* CuGaW2O8 in C2/c, +2% biaxial strain in the (100) plane, other dimensions held: PET-MAD-S 1.6 (machine-learned potential) strain energy E_s 8.878 meV/atom, average in-plane normal stress (+ tensile, − compressive) 6.351 GPa